DFT results

crystal & symmetry & method & spread of the superconducting gap over the Fermi surface in r2SCAN [%] & coherence length without defects in r2SCAN [nm] & London penetration depth without defects in r2SCAN [nm] & product of λ and the phonons' mean square energy in r2SCAN [meV²] & logarithmic mean energy of the phonons that couple [meV] \\
\hline
Sc$_2$MgO & R-3m & r2SCAN & 91 & 499 & 76 & 393 & 24.3 \\